crystal, space group, system, method, E_vac − EF [eV]
Ta4NbRe3 (110) surface, "P4/mmm, No. 123", -, DFT-PBEsol, 4.66
Ni2BeSi2, P-3m1, "(01-12) surface, no spin", DFT-r2SCAN, 5.08
Ba2YMgSb3, P63/mmc, (10-15) surface, DFT-r2SCAN, 3.37
TiZn2Sn (111) surface, "P4/mmm, No. 123", -, DFT-r2SCAN, 4.42